amorphous HfO2 with 6.7 OH/nm², reaction SiCl4 → SiCl3* + Cl*, 10 Pa gas pressure, 1.19 nm² cell | transition-state theory on r2SCAN+rVV10 (remark: this method missed its lab check on sticking probabilities; a higher saddle may lie on the way; one patch of a glass that a learned potential made; with estimated vibrations) | log10 of the forward prefactor in s⁻¹ at 250 °C, with the adsorbed state as the initial state 14.3
clean TiN(100) surface, Mo(CO)6 adsorbed on a full inhibitor layer of 2,2,6,6-tetramethyl-3,5-heptanedione (enol) (bound by Hthd → C11H19O2* + ½ H2; 1.7 per nm²), slab cell with a surface area of 1.78 nm² | r2SCAN+rVV10 (remark: not checked against measurements; its electronic state is in doubt) | adsorption energy for molecular (undissociated) adsorption, negative if favorable -0.50 eV